Task: estimate the HSE06 result for Hf substituting for Nb in Ti3Nb2Ru5 (P-1) (1 in 6).
Answer: ΔE_sub -1.2 eV

Task: estimate the r2SCAN+D3(BJ) result for a Te substitutional on S in CaAg2GaS4 (I-42m) (substituted fraction x = 1/16) (remark: doubtful: it includes the strain energy of another functional's geometry).
Answer: ΔE_sub 1.0 eV

Task: estimate the r2SCAN result for a Fe substitutional on Nb in WC-type NbN (substituted fraction x = 1/18).
Answer: ΔE_sub 2.8 eV

Q: What does WC give for a Fe substitutional on Mg in wurtzite MgTe (P6_3mc) (substituted fraction x = 1/24) (remark: doubtful: it includes the strain energy of another functional's geometry)?
A: The ΔE_sub is 2.9 eV.

Task: estimate the HSE06 result for a Se substitutional on As (site 6 of 6) in Ga8PAs6Sb (Pm) (substituted fraction x = 1/12) (remark: doubtful: it includes the strain energy of another functional's geometry).
Answer: ΔE_sub 0.6 eV

Q: What does HSE06 give for an As substitutional on Se (site 3 of 3) in Nb2W2S5Se3 (P1) (substituted fraction x = 1/6) (remark: doubtful: it includes the strain energy of another functional's geometry)?
A: The ΔE_sub is 1.8 eV.

Q: What does AM05 give for a Mn substitutional on Mg in MgZr6Al (P4/mmm) (substituted fraction x = 1/4) (remark: doubtful: it includes the strain energy of another functional's geometry)?
A: The ΔE_sub is 0.7 eV.

Task: estimate the r2SCAN result for a Br substitutional on Te (site 1 of 2) in La8GeP3Te4 (R-3m) (substituted fraction x = 1/8).
Answer: ΔE_sub 0.1 eV

Task: estimate the r2SCAN+D3(BJ) result for a Nb substitutional on Ta in HfZrTaSe6 (P3m1) (substituted fraction x = 1/4).
Answer: ΔE_sub -0.2 eV

Q: What does PBEsol give for an In substitutional on Ge (site 6 of 9) in Ge9Si7 (P3m1) (substituted fraction x = 1/27)?
A: The ΔE_sub is 0.9 eV.

Task: estimate the LDA result for As substituting for P in InGaPSb (I212121) (1 in 8) (remark: doubtful: it includes the strain energy of another functional's geometry).
Answer: ΔE_sub 0.1 eV

Task: estimate the PBEsol result for a Si substitutional on Al in Zr5AlSb3 (P6_3/mcm) (substituted fraction x = 1/4).
Answer: ΔE_sub -1.1 eV